| Compound | Space group | Method | Result |
|---|---|---|---|
| monoclinic PbNi$_{3}$(P$_{2}$O$_{7}$)$_{2}$ | P2$_{1}$/c | r2SCAN+U | Ni spin moment magnitude (with SOC) 1.74 μB |
| hexagonal FeNi$_{6}$Sb | P$\bar{6}$m2 | r2SCAN | Fe spin moment magnitude (with SOC) 3.28 μB; Ni spin moment magnitude (with SOC) 0.49 μB; total spin mag. moment incl. SO coupling 5.84 μB per formula unit |
| tetragonal FeCu$_{4}$Au$_{5}$ | P4/mmm | r2SCAN | Fe spin moment magnitude (with SOC) 3.26 μB |
| monoclinic Tl$_{3}$Sc$_{2}$VS$_{6}$ | C2/m | r2SCAN | V spin moment magnitude (with SOC) 1.77 μB; total spin mag. moment incl. SO coupling 2.00 μB per formula unit |
| CePd2Sn2 | P21/m | r2SCAN | Ce spin moment magnitude (with SOC) 1.02 μB |
| monoclinic Ca$_{2}$WMoO$_{6}$ | C2/m | r2SCAN+U | W spin moment magnitude (with SOC) 0.36 μB; Mo spin moment magnitude (with SOC) 1.64 μB; total spin mag. moment incl. SO coupling 2.02 μB per formula unit |
| trigonal Rb$_{2}$Gd$_{2}$Te$_{3}$S | P3m1 | r2SCAN+rVV10 | Gd spin moment magnitude (with SOC) 6.98 μB |
| tetragonal Ti$_{4}$Pt$_{5}$Zn | P4/mmm | r2SCAN | Ti spin moment magnitude (with SOC) 0.57 μB |
| tetragonal K$_{3}$CmF$_{8}$ | I4/mmm | r2SCAN | absolute local spin moment on curium including SOC 4.74 μB; total spin mag. moment incl. SO coupling 4.82 μB per formula unit |
| trigonal NpRh$_{3}$Zn$_{2}$ | P$\bar{3}$m1 | r2SCAN | Np spin moment magnitude (with SOC) 2.80 μB; total spin mag. moment incl. SO coupling 2.93 μB per formula unit |
| orthorhombic UON | Pnma | r2SCAN | U spin moment magnitude (with SOC) 0.77 μB |
| PuRuGaH2 | Cmcm | r2SCAN | Pu spin moment magnitude (with SOC) 4.08 μB |
| monoclinic TlMn(SeO$_{4}$)$_{2}$ | C2/m | r2SCAN | Mn spin moment magnitude (with SOC) 3.31 μB |
| Li4CuTeO6 | C2 | r2SCAN | Cu spin moment magnitude (with SOC) 0.67 μB |
| Cs3Ba2USe6 | C2/m | r2SCAN+rVV10 | U spin moment magnitude (with SOC) 1.22 μB |
| KNpVBr6 | P-31c | r2SCAN+U+rVV10 | Np spin moment magnitude (with SOC) 3.63 μB; V spin moment magnitude (with SOC) 2.59 μB |